DFT results

* YbSn3 [Pm-3m], (111) surface, 10.7 Å film: r2SCAN work function 3.8 eV
* Cd2Zn6S5Te3 [P3m1], In substituting for Zn (site 5 of 6), 1 in 18: r2SCAN+D3(BJ)-ATM (remark: doubtful: it includes the strain energy of another functional's geometry) substitutional energy 1.7 eV
* Sc2Y2La, (101) film, ~12 Å thick, indexed on the ordered crystal's axes, outermost Sc replaced by Hf: HSE06 density of states N(E) averaged over approximately EF ± 0.2 eV 0.968 states/eV per atom
* NbHf2S3Te3 [P3m1, No. 156], substitutional Bi on the Te site (site 2 of 3), 1 out of 12: OFR2 (remark: doubtful: it includes the strain energy of another functional's geometry) substitutional energy 1.4 eV
* VO [P4/nmm, No. 129]: AM05 density of states N(E) averaged over approximately EF ± 0.4 eV 0.780 states/eV per atom
* RuCo3Si8 [Fmmm], Ni substituting for Co (site 2 of 2), 1 in 6: TM density of states N(E) averaged over approximately EF ± 0.4 eV 0.393 states/eV per atom
* Ga2Cs2AsPO [Cm, No. 8]: PBEsol (remark: doubtful) orientationally averaged electronic relative permittivity εr,∞ 6.960, isotropically averaged refractive index n(λ → ∞) 2.638
* MnAsS4, neutral antisite S on the As sublattice in a sheet, 36 atoms per supercell: LDA work function 5.7 eV
* In6Y2La [P6/mmm, No. 191]: PET-OMAD-S (machine-learned potential) formation enthalpy -0.5 eV/atom
* Tl2CaI4 [C2/m, No. 12], (100) surface plane, 19.6 Å thick layer: HSE06 (remark: doubtful: the cells may differ in a second way, such as a distortion that only some of them made, so their differences needn't come from the stated change) electron affinity 2.8 eV
* K2TcCl6, (111) film, about 11 Å thick, with Ag for the outermost K: PBEsol work function 6.0 eV
* InGaNAs [Cm]: rev-vdW-DF2 (remark: doubtful: it includes the strain energy of another functional's geometry) formation enthalpy 0.0 eV/atom